Computed values

1. Sc3Ga3WO12 (space group R3), on the lattice of In3Ga3WO12: revTPSS (remark: doubtful) electron effective mass 4.31 m_e
2. GeSb2Se2Te2, nanosheet, +2.25% uniaxial strain along a shortest lattice vector, other dimensions held: LAK (remark: doubtful: the k-points may have missed a band edge, or a crossing of bands) calculated band gap 0.71 eV
3. SnGeSi4N8 (space group Pm): PBEsol lattice constant a 7.827 Å, lattice constant b 3.014 Å, lattice constant c 7.959 Å, density 4.217 g/cm³, mean distance to the nearest neighbour 1.760 Å, β of the conventional cell 119.3 °
4. Lu3InN4 (space group C2/c): PET-MAD-S 1.6 (machine-learned potential) formation energy -1.59 eV/atom